Calculated properties

gaseous CrO2H2, name: dihydridodioxochromium by ωB97X-D3(BJ) -> centre-to-ligand Cr–O distance 1.533 Å, centre-to-ligand Cr–H distance 1.568 Å, ∠H–Cr–H 124 deg, ∠H–Cr–O 105 deg, ∠O–Cr–O 112 deg
gaseous CrO3 by PBE0-D3(BJ) -> Cr-L bond length (L bound through O) 1.563 Å, central Cr atomic charge from intrinsic atomic orbitals 1.51 e, q<sub>Bader</sub>(Cr), central atom 2.12 e
gaseous CrO2⁺, doublet, cation of: chromium dioxide by ωB97X-D3(BJ) -> centre-to-ligand Cr–O distance 1.530 Å, ∠O–Cr–O 113 deg
gaseous CrO2F⁻, triplet, anion of: fluorodioxochromium by ωB97X-D3(BJ) -> centre-to-ligand Cr–O distance 1.609 Å, distance between Cr and F 1.841 Å, ∠F–Cr–O 117 deg, ∠O–Cr–O 126 deg